Computed values

HfTiZr2Se8 (space group C2), on the lattice of HfTiZr2S8 by r2SCAN+D3(BJ) => calculated Eg 0.00 eV
V₁₀MnCuSi₄ (space group I4̄2m, #121), pressure: 5 GPa by DFT (r2SCAN) => a-axis lattice constant 6.503 angstrom, unit cell dimension c 9.258 angstrom, ρ 6.280 g/cm³, average nearest-neighbor distance ⟨dNN⟩ 2.346 angstrom, smallest first-neighbour distance of vanadium 2.201 angstrom, maximum first-shell bond length around vanadium 2.874 angstrom
Fe₂MnPdNi₄ (space group P4/mmm, #123) by DFT (PBEsol) (remark: without LO-TO splitting) => maximum zone-center phonon frequency (no LO-TO splitting) 293 1/cm
Pt2CoPdNi4Si4 (space group Amm2), +0.5% biaxial strain in the (001) plane by SOGGA11 => V/N 13.0 Å^3/atom
MgBe₃S₃Se (space group Pmm2, #25), constrained to the CdBe₃S₃Se lattice by DFT (PBEsol) => isotropic shear modulus μ (Hill approximation) 41.08 GPa, VRH-averaged elastic modulus E 103.8 GPa, Voigt-Reuss-Hill Poisson ratio ν_VRH 0.264, longitudinal sound velocity vl (polycrystalline) 6.838 km/s, transverse elastic wave velocity in the polycrystal 3.872 km/s
PbBeZn₂S₄ (space group P3m1, #156) by GLLB-SC => calculated minimum vertical band gap 2.235 eV
BaCaTi₂O₆ (space group Pmm2, #25) by PBE0+SOC => calculated Eg 4.53 eV
ZnO (zinc oxide) (space group P3m1, #156), ε_[112̄0] = -2.4%, uniaxial by DFT (PBEsol) => onset energy of strong light absorption (abs. coeff. 10/μm) 2.526 eV, R(589 nm) 13.99 %, index of refraction at 589 nm 2.097, extinction coefficient k at 589 nm 0.402, index of refraction at 193 nm 2.077, extinction coefficient k at 193 nm 0.614 [experimental value: unstrained ZnO (phase not stated): refractive index = 1.99 (at 589 nm, single value)]
NbW2O6 (space group P42/mnm) by DFT (PBEsol) => DOS within ~0.4 eV of EF 0.424 states/eV per atom
MoPt₅ (space group P4/mmm, #123) by PET-OMat-S (machine-learned potential) => E_f -0.18 eV atom⁻¹
Ta₂Zn₂C (space group R3̄m, #166) by DFT (PBEsol) => calculated Eg 0.00 eV
TiNbO₄ (space group I4̄m2, #119) by DFT (PBEsol) => DOS within ~0.2 eV of EF 0.633 states/eV per atom, spin polarization P close to the Fermi level 51.89 %, largest local magnetic moment (spin contribution) 0.391 μ_B